Calculated properties

* MgCd2ZnS4 in P3m1, Mn substituting for Zn, 1 in 4: r²SCAN calculated largest eigenvalue gap in the neighborhood of the Fermi level 1.907 eV, calculated energy of the lowest unoccupied state relative to the highest occupied state 1.907 eV
* In2AlAsSb2 in Imm2, #44, -4.5% (001) epitaxial strain, {001} in tetragonal indexing: GGA-PBE unit cell dimension a 4.270 Å, b-axis length 4.308 Å, c lattice constant 19.91 Å
* hexagonal La2O3, La_i× center, 30-atom supercell at +2% (0001) epitaxial strain: GGA-PBE calculated largest eigenvalue gap in the neighborhood of the Fermi level 2.989 eV, calculated energy of the lowest unoccupied state relative to the highest occupied state 0.000 eV; vs experiment: undoped La2O3 (P-3m1): band gap = 5.7 eV
* In3GaSb4 (010) surface in Cm, #8, 4.6 Å thick layer: LDA CBM depth below vacuum 4.04 eV
* TiGaSb in Fdd2: rev-vdW-DF2 (remark: doubtful: it includes the strain energy of another functional's geometry) formation energy per atom -0.35 eV per atom
* CoCu in P-6m2, (11-20) surface, 4.9 Å film: GGA-PBEsol surface energy σ 2.32 J/m²
* rocksalt CaSe, Se_i× center, 32-site supercell, μ_Se at the Se-rich limit: GGA-PBE (remark: doubtful: it includes the strain energy of another functional's geometry) formation enthalpy 3.13 eV
* Sn2Si4C5Ge in P3m1, #156: r²SCAN formation energy per atom 0.36 eV per atom
* TiSiO4 in P2, #3: GGA-PBE (remark: doubtful) electron effective mass 5.32 m_e
* Li2PtH4 in I4/mmm, #139: r²SCAN (remark: doubtful) orientationally averaged effective hole mass (harmonic average) 1.352 m_e
* TaSiC2 (11-20) surface in P3m1, #156, 4.8 Å thick layer: MACE-MPA-0 (machine-learned potential) surface energy σ 1.79 J/m²
* MnPSe3 in C2/m, #12, sheet, 2 ML: rVV10 (remark: not the ground state) DOS within ~0.2 eV of EF 0.273 states/eV per atom, electron spin polarization in an energy window around EF 28.52 %, largest single-site spin moment (m_max) 4.239 Bohr magnetons
* CaGaGe in P63/mmc, #194, Si_Ge center, substitution level 1/12: SevenNet-l3i5 (machine-learned potential) substitution energy E_sub 0.16 eV
* rock-salt YBi in Fm-3m, (110) surface, 13.2 Å film: vdW-DF-cx DOS within ~0.2 eV of EF 0.265 states/eV per atom
* romarchite (SnO), Sb_Sn center, substitution level 1/16: LDA (remark: doubtful: it includes the strain energy of another functional's geometry) substitution energy E_sub 1.10 eV
* YSc3AlN5 in Cm, #8: LDA unit cell dimension a 10.39 Å, b-axis length 3.131 Å, c lattice constant 7.744 Å, ρ 4.804 g/cm^3, average distance from each atom to its closest neighbor 2.144 Å, average distance between Al and its 6 nearest neighbours 2.171 Å